## an extra Ar atom in amorphous TiN, mean over cells
r²SCAN on a learned potential's geometries results
remark: a learned potential made the glass; too high, as those sites weren't relaxed in DFT
median ΔE_site of the other sites above the global-minimum site: 5.12 eV